First-principles data

alpha-Al2O3 (space group R-3c), interstitial Ag, charge +2, spin 1/2, about Ci symmetry, nucleus: Al with 6 O at 1.82 to 1.99 Å, 3.71 Å from the atom with the most spin, mean of 2 alike by HSE06 (remark: the isotropic part lacks core polarization) -> aluminum-27 A-tensor principal value closest to zero 0.73 MHz, intermediate-magnitude principal component of A(²⁷Al) 0.84 MHz, largest-magnitude principal value of the ²⁷Al hyperfine tensor 3.52 MHz